Simulation summary

Ba₂SrIn₄O₉ [R32] | PBEsol+D3 (remark: doubtful: the cell and its end members may not have kept one structure) | energy of mixing from Ba3In4O9 and Sr3In4O9 in the R32 structure 15.45 meV/atom